First-principles data

Compound & Space group & System & Functional & Remark & Result \\
\hline
ScAu2In & - & (110) film, about 7 Å thick, with Ag for the outermost Au & DFT-PBEsol & - & average nearest-neighbour interatomic distance 2.863 angstrom; distance between the outermost atomic planes 5.012 angstrom; first-neighbor distance from a substitutional site to the film's host atoms 2.901 angstrom \\
Ga2SeS & R3m & sheet, 4 layers & PBE+D3(BJ) & - & average nearest-neighbour interatomic distance 2.419 angstrom; distance between the outermost atomic planes 28.14 angstrom; avg. interlayer spacing 7.801 angstrom \\
Cd$_5$S$_2$Se$_2$Te & Imm2 & (100) surface, 8.6 Å film & DFT-PBEsol & - & average nearest-neighbour interatomic distance 2.548 angstrom; slab thickness between the outermost nuclei 7.492 angstrom; minimum interatomic distance 2.467 angstrom \\
monoclinic gallium telluride & - & 2D sheet, 2 layers & PBE+D3(BJ) & - & average nearest-neighbour interatomic distance 2.557 angstrom; distance between the outermost atomic planes 12.58 angstrom; avg. interlayer spacing 7.133 angstrom \\
SnPb$_2$SeTe$_2$ & Imm2 & (100) surface, 8.9 Å film & DFT-r2SCAN & - & average nearest-neighbour interatomic distance 2.907 angstrom; slab thickness between the outermost nuclei 6.909 angstrom; minimum interatomic distance 2.735 angstrom \\
β-TaNO & P21/c & (001) surface, 10.1 Å film & DFT (LDA) & - & average nearest-neighbour interatomic distance 1.959 angstrom; slab thickness between the outermost nuclei 9.801 angstrom; minimum interatomic distance 1.896 angstrom \\
NiClI & R3m & 2D sheet, 1 layer & PBE+D3(BJ) & - & average nearest-neighbour interatomic distance 2.537 angstrom; distance between the outermost atomic planes 2.826 angstrom; unit-cell edge length a 3.712 angstrom \\
Hg$_2$Cd$_3$S$_3$Se$_2$ & R3m & (11$\bar{2}$0) surface, 4.3 Å film & DFT-r2SCAN & - & average nearest-neighbour interatomic distance 2.493 angstrom; slab thickness between the outermost nuclei 2.779 angstrom; minimum interatomic distance 2.459 angstrom \\
MoWS$_2$Se$_2$ & Cm & 2D sheet, 2 layers & PBE+D3(BJ) & - & average nearest-neighbour interatomic distance 2.446 angstrom; distance between the outermost atomic planes 9.651 angstrom; avg. interlayer spacing 6.258 angstrom \\
NiTiGe$_2$ & Pmn2$_1$ & (100) surface, 3.9 Å film & DFT-PBEsol & - & average nearest-neighbour interatomic distance 2.435 angstrom; slab thickness between the outermost nuclei 2.799 angstrom; minimum interatomic distance 2.400 angstrom \\
VMoAs2 & P-3m1 & (10-10) surface, 8.6 Å film & DFT-PBE & - & average nearest-neighbour interatomic distance 2.453 angstrom; slab thickness between the outermost nuclei 7.750 angstrom; minimum interatomic distance 2.380 angstrom \\
sodium cuprate(III) & C2/m & (010) surface, 4.2 Å film & DFT-PBE & - & average nearest-neighbour interatomic distance 1.930 angstrom; slab thickness between the outermost nuclei 2.919 angstrom; minimum interatomic distance 1.782 angstrom \\
nickel disilicide & Fm$\bar{3}$m & (111) surface, 15.7 Å film & DFT-PBE & - & average nearest-neighbour interatomic distance 2.340 angstrom; slab thickness between the outermost nuclei 13.93 angstrom; minimum interatomic distance 2.319 angstrom \\
LiLa2RuO6 & P21/c & (010) surface, 5.8 Å film & DFT-PBE & not the ground state & average nearest-neighbour interatomic distance 1.994 angstrom; slab thickness between the outermost nuclei 4.949 angstrom; minimum interatomic distance 1.862 angstrom \\
aluminum & Fm$\bar{3}$m & (111) surface, 21.0 Å film & DFT-PBE & - & average nearest-neighbour interatomic distance 2.858 angstrom; slab thickness between the outermost nuclei 18.81 angstrom; minimum interatomic distance 2.858 angstrom \\
tantalum phosphide & I4$_1$md & (110) surface, 4.7 Å film & DFT-PBEsol & - & average nearest-neighbour interatomic distance 2.481 angstrom; slab thickness between the outermost nuclei 3.822 angstrom; minimum interatomic distance 2.448 angstrom \\